First-principles data

reduced-density amorphous InGaZnO4 (ρ = 5.24 g cm⁻³), In atom (with a share of the trapped electrons; neighbours O at 2.16, 2.25, 2.30 and 2.39 Å; nearest metal In at 3.04 Å; 5.12 Å from the defect) at an O vacancy holding one H (charge -1; as H on metal; the missing O was bonded to 1 In, 1 Ga and 1 Zn; nearest metals Ga at 1.8 Å, Zn at 2.1 Å, In at 2.3 Å, Zn at 2.9 Å and Zn at 3.2 Å) / HSE06 on r²SCAN geometries (remark: such values missed their lab check, which had only other elements; a learned potential made the glass; it may ionize in a larger cell; metals trap two of the electrons, and in HSE06 such forms are almost never as stable as charge +1) / quadrupole coupling C_Q of ¹¹⁵In: -212 MHz / field-gradient asymmetry η: 0.40